Calculated properties

DD-PBE0 on HSE06 geometries gives Mn on Ga's site next to interstitial H in wurtzite GaN [P63mc] (charge 0, spin 5/2, about C3v symmetry) a spin population summed over all Ga atoms of 0.10 electrons, a spin population summed over all H atoms of 0.12 electrons, a spin population summed over all Mn atoms of 4.36 electrons and a spin population summed over all N atoms of 0.41 electrons.
DD-PBE0 on HSE06 geometries predicts that the complex formed by a Zr atom occupying a Ga lattice site and a Zn atom occupying a Ga lattice site in β-gallium sesquioxide (charge state +1, total spin 1/2, Ga sites with CN = 4 (avg. Ga–O 1.84 Å) and CN = 6 (avg. 2.00 Å), point group ≈ C1) has a spin population summed over all Ga atoms of -0.02 electrons, a spin population summed over all O atoms of 1.02 electrons, a spin population summed over all Zn atoms of 0.00 electrons and a spin population summed over all Zr atoms of 0.00 electrons.